Simulation summary

Crystal & Space group & Case & Method & Remark & Result \\
\hline
TiGeO4 & Cmmm & +1.5% uniaxial strain along [001], other dimensions held & rigid-ion Morse (force field) & - & E_strain 3.406 meV per atom; uniaxial normal stress (compression negative) 7.195 GPa \\
SiGe & Amm2 & +3% shear strain between [100] and [001] & Tersoff (force field) & - & E_strain 4.119 meV per atom; shear stress τ 2.058 GPa \\
wurtzite boron phosphide & P6_3mc & -1.6% uniaxial strain along [11-20] & PET-OMat-S (machine-learned potential) & - & E_strain 3.610 meV per atom; uniaxial normal stress (compression negative) -6.126 GPa \\
tetragonal Al2CS & P-4m2 & +4.5% shear strain between [001] and [110] & MS2 & - & E_strain 8.509 meV per atom; shear stress τ 4.037 GPa \\
rhombohedral Lu2RuNi3 intermetallic & R-3m & -3.6% biaxial strain in the (10-10) plane & PET-OMat-S (machine-learned potential) & - & E_strain 30.50 meV per atom; average in-plane stress (tensile positive) -9.308 GPa \\
GeSiO4 & Cmmm & +3% shear strain between [001] and [100] & rigid-ion Morse (force field) & - & E_strain 5.346 meV per atom; shear stress τ 6.442 GPa \\
Li7TaO6 & R3 & +2.4% biaxial strain in the (0001) plane, other dimensions held & DFT-r2SCAN & - & E_strain 7.224 meV per atom; average in-plane stress (tensile positive) 4.970 GPa \\
rhombohedral CaSb2SnO6 & R3 & +2.25% shear strain between [1-100] and [0001] & MACE-MPA-0 (machine-learned potential) & - & E_strain 0.270 meV per atom; shear stress τ 0.220 GPa \\
monoclinic Al3InAsSb3 & Cm & +2% biaxial strain in the (001) plane & DFT-PBEsol & - & E_strain 6.418 meV per atom; average in-plane stress (tensile positive) 1.761 GPa \\
cubic Mg6TiO8 (magnesium titanium oxide) & Fm-3m & +1.5% uniaxial strain along [001] & rigid-ion Morse (force field) & - & E_strain 1.178 meV per atom; uniaxial normal stress (compression negative) 2.387 GPa \\
pyrochlore-type scandium disilicate & - & -3% biaxial strain in the (111) plane & DFT-PBEsol & doubtful: two programs disagree under PBEsol & E_strain 26.83 meV per atom \\
tetragonal CuAlTe2 (copper aluminum ditelluride) & I-42d & -0.8% biaxial strain in the (001) plane & optB86b-vdW+U & - & E_strain 0.688 meV per atom; average in-plane stress (tensile positive) -0.503 GPa \\